When Pt3RuSiGe3 (Pm, No. 6) is calculated with PBEsol, the volume is 15.4 Å³/atom.
We ran r²SCAN on InGa2YN4 (indium gallium yttrium nitride) (P3m1, No. 156) and found that its hole mass (harmonic mean over directions) is 0.699 m_e.